[r2SCAN] monoclinic Nb6C5 (space group C2/m), interstitial He: ΔV_rel(He_i) = 5.7 Å^3, change in total magnetic moment of the cell on adding one He atom = 0.00 μB